At the r2SCAN+rVV10 level, the reaction F(g) → F(surface) on Ir(111), with a quarter layer of O in fcc hollows (2×2), after adsorbing 7.9 F per nm² (1.02 nm² cell) (remark: this method missed its lab check; a rebuilt layer, which a real surface needn't reach) shows a ΔEr averaged over coverage from 0 to this value of -3.29 eV.
According to r2SCAN+rVV10, the reaction O(g) → O(surface) on initially unpassivated silver (111) surface with oxygen adsorbed to an areal density of 10.4 atoms/nm² (simulation cell with a 0.86 nm² cross-section parallel to the surface) (remark: this method missed its lab check; a rebuilt layer, which a real surface needn't reach) has a ΔEr averaged over coverage from 0 to this value of -3.39 eV.
According to RPBE//r2SCAN+rVV10, the reaction OH(surface) + HCl(g) → Cl(surface) + H2O(g) on hydroxylated (0001) face of hexagonal-phase La2O3 in a rearranged configuration with OH, after exchanging 5.0 OH per square nanometer for chlorine (simulation cell with a 1.20 nm² cross-section parallel to the surface) (remark: not checked against measurements; a rebuilt layer, which a real surface needn't reach) has a ΔEr averaged over the coverage interval starting at 2.5 nm⁻² and ending at this coverage of -0.62 eV.
At the HSE06//r2SCAN+rVV10 level, the reaction H(surface) + 1/2 I2(g) → I(surface) + 1/2 H2(g) on mixed H/I-terminated Si(110), made from the one-H-per-top-Si-atom surface by replacing 7.2 H per nm² with I (simulation cell with a 1.25 nm² cross-section parallel to the surface) (remark: r2SCAN+rVV10 missed its lab check on metals; a rebuilt layer, which a real surface needn't reach) shows a ΔEr averaged over coverage from 0 to this value of -0.45 eV.
At the RPBE//r2SCAN+rVV10 level, the reaction NH2(surface) + HBr(g) → Br(surface) + NH3(g) on β-Si3N4(10-10) with 4.5 NH2 and 4.5 NH per nm², after Br-for-NH2 exchange at 3.0 per nm² (simulation cell with a 1.32 nm² cross-section parallel to the surface) (remark: not checked against measurements) shows a ΔEr averaged over coverage from 0 to this value of -0.07 eV and a ΔEr averaged over the coverage interval starting at 1.5 nm⁻² and ending at this coverage of 0.03 eV.
According to RPBE//r2SCAN+rVV10, the reaction O(surface) + 1/2 S2(g) → S(surface) + 1/2 O2(g) on initially bare α-quartz SiO2(0001), closed by siloxane bridges, after replacing 3.5 O per nm² by S (1.44 nm² cell) (remark: not checked against measurements) has a ΔEr averaged over coverage from 0 to this value of 2.54 eV.
According to HSE06//r2SCAN+rVV10, the reaction HBr(g) → HBr(surface, split or whole) on initially bare GaAs(110), after adsorbing 6.7 HBr per nm² (1.35 nm² cell) (remark: r2SCAN+rVV10 missed its lab check on metals; a rebuilt layer, which a real surface needn't reach) has a ΔEr averaged over coverage from 0 to this value of -0.95 eV and a ΔEr averaged over the coverage interval starting at 4.4 nm⁻² and ending at this coverage of -0.16 eV.
At the rev-vdW-DF2//r2SCAN+rVV10 level, the reaction HBr(g) → Br(surface) + 1/2 H2(g) on initially unpassivated ruthenium (10-10) surface with bromine adsorbed to an areal density of 13.1 atoms/nm² (simulation cell with a 0.92 nm² cross-section parallel to the surface) (remark: r2SCAN+rVV10 missed its lab check; a rebuilt layer, which a real surface needn't reach; its electronic state is in doubt; r2SCAN+rVV10's magnetism here may be an artefact) shows a ΔEr averaged over coverage from 0 to this value of -1.03 eV.
According to rev-vdW-DF2//r2SCAN+rVV10, the reaction I(g) → I(surface) on initially unpassivated niobium (110) surface with iodine adsorbed to an areal density of 9.8 atoms/nm² (simulation cell with a 0.92 nm² cross-section parallel to the surface) (remark: r2SCAN+rVV10 missed its lab check; a rebuilt layer, which a real surface needn't reach) has a ΔEr averaged over coverage from 0 to this value of -3.07 eV.
At the r2SCAN+rVV10 level, the reaction OH(surface) + 1/2 F2(g) → F(surface) + 1/2 O2(g) + 1/2 H2(g) on hydroxylated monoclinic ZrO2 (001) slab, 7.5 bridging OH per nm², 0.9 OH per nm² replaced by F (simulation cell with a 1.07 nm² cross-section parallel to the surface) (remark: not checked against measurements) shows a ΔEr averaged over coverage from 0 to this value of -0.82 eV.
At the rev-vdW-DF2//r2SCAN+rVV10 level, the reaction S(g) → S(surface) on initially unpassivated rhodium (100) surface with sulfur adsorbed to an areal density of 13.9 atoms/nm² (simulation cell with a 1.15 nm² cross-section parallel to the surface) (remark: r2SCAN+rVV10 missed its lab check; a rebuilt layer, which a real surface needn't reach; r2SCAN+rVV10's magnetism here may be an artefact) shows a ΔEr averaged over coverage from 0 to this value of -4.72 eV.
At the RPBE//r2SCAN+rVV10 level, the reaction HBr(g) → HBr(surface, split or whole) on SrO-ended tetragonal SrTiO3(001) after HBr adsorption at 5.0 per nm² on the bare surface (simulation cell with a 1.21 nm² cross-section parallel to the surface) (remark: not checked against measurements; a rebuilt layer, which a real surface needn't reach) shows a ΔEr averaged over coverage from 0 to this value of -1.77 eV and a ΔEr averaged over the coverage interval starting at 2.5 nm⁻² and ending at this coverage of -1.48 eV.
At the RPBE//r2SCAN+rVV10 level, the reaction HF(g) → F(surface) + 1/2 H2(g) on initially clean, unterminated 4H-SiC(11-20) after adsorbing 29.8 nm⁻² of F (simulation cell with a 1.07 nm² cross-section parallel to the surface) (remark: r2SCAN+rVV10 missed its lab check on metals; a rebuilt layer, which a real surface needn't reach) shows a ΔEr averaged over coverage from 0 to this value of -0.81 eV.
At the rev-vdW-DF2//r2SCAN+rVV10 level, the reaction HCl(g) → Cl(surface) + 1/2 H2(g) on (111) surface of CoSi2, terminated by a Si-Co-Si trilayer and initially bare, after adsorbing 3.6 Cl per square nanometre (simulation cell with a 1.10 nm² cross-section parallel to the surface) (remark: not checked against measurements) shows a ΔEr averaged over coverage from 0 to this value of -1.06 eV.
At the rev-vdW-DF2//r2SCAN+rVV10 level, the reaction O(surface) + F2(g) → 2 F(surface) + 1/2 O2(g) on fluorinated monoclinic HfO2(001), with 7.6 bridging F per nm², after replacing 3.8 O per nm² by 2 F each (1.05 nm² cell) (remark: not checked against measurements; the starting surface has a lower form) shows a ΔEr averaged over coverage from 0 to this value of -4.59 eV.
According to RPBE//r2SCAN+rVV10, the reaction Cl(g) → Cl(surface) on W(110) with 14.2 Cl atoms per nm² coadsorbed with a pre-existing (2×1) half monolayer of O in three-fold hollow sites (simulation cell with a 1.13 nm² cross-section parallel to the surface) (remark: r2SCAN+rVV10 missed its lab check; a rebuilt layer, which a real surface needn't reach) has a ΔEr averaged over coverage from 0 to this value of -2.30 eV.
According to r2SCAN+rVV10, the reaction H(g) → H(surface) on initially bare Si0.5Ge0.5(100), with buckled dimers (p(2×2)), after adsorbing 8.2 H per nm² (1.23 nm² cell) (remark: this method missed its lab check on metals; a rebuilt layer, which a real surface needn't reach; one random arrangement of the alloy) has a ΔEr averaged over coverage from 0 to this value of -3.03 eV.
According to HSE06//r2SCAN+rVV10, the reaction O(surface) + H2S(g) → S(surface) + H2O(g) on initially bare MgO(100), after replacing 11.4 O per nm² by S (1.41 nm² cell) (remark: not checked against measurements; a rebuilt layer, which a real surface needn't reach; the slab may be too thin) has a ΔEr averaged over coverage from 0 to this value of 0.64 eV and a ΔEr averaged over the coverage interval starting at 8.5 nm⁻² and ending at this coverage of 0.54 eV.
At the rev-vdW-DF2//r2SCAN+rVV10 level, the reaction O(surface) + 2 HF(g) → 2 F(surface) + H2O(g) on clean rutile SnO2(110) surface after O → 2 F exchange at 7.0 O sites per nm² (simulation cell with a 1.29 nm² cross-section parallel to the surface) (remark: not checked against measurements; a rebuilt layer, which a real surface needn't reach; sensitive to the slab's thickness) shows a ΔEr averaged over coverage from 0 to this value of -1.07 eV and a ΔEr averaged over the coverage interval starting at 4.7 nm⁻² and ending at this coverage of -0.26 eV.
According to rev-vdW-DF2//r2SCAN+rVV10, the reaction H2O(g) → O(surface) + H2(g) on diamond(111), with one H on each top C atom, after adsorbing 2.3 O per nm² (simulation cell with a 0.88 nm² cross-section parallel to the surface) (remark: r2SCAN+rVV10 missed its lab check on metals) has a ΔEr averaged over coverage from 0 to this value of 0.74 eV.
According to rev-vdW-DF2//r2SCAN+rVV10, the reaction I(g) → I(surface) on I-covered Ge(100) at 1.6 I atoms/nm², starting from the clean p(2×2) buckled-dimer surface (simulation cell with a 1.28 nm² cross-section parallel to the surface) (remark: r2SCAN+rVV10 missed its lab check on metals) has a ΔEr averaged over coverage from 0 to this value of -2.60 eV.
At the rev-vdW-DF2//r2SCAN+rVV10 level, the reaction O(surface) + H2S(g) → S(surface) + H2O(g) on initially bare rutile TiO2(110), after replacing 5.2 O per nm² by S (simulation cell with a 1.15 nm² cross-section parallel to the surface) (remark: not checked against measurements; sensitive to the slab's thickness) shows a ΔEr averaged over coverage from 0 to this value of 0.63 eV and a ΔEr averaged over the coverage interval starting at 3.5 nm⁻² and ending at this coverage of 0.74 eV.
According to HSE06//r2SCAN+rVV10, the reaction HBr(g) → HBr(surface, split or whole) on initially bare GaN(10-10), after adsorbing 6.1 HBr per nm² (0.99 nm² cell) (remark: not checked against measurements) has a ΔEr averaged over coverage from 0 to this value of -2.72 eV and a ΔEr averaged over the coverage interval starting at 4.1 nm⁻² and ending at this coverage of -1.93 eV.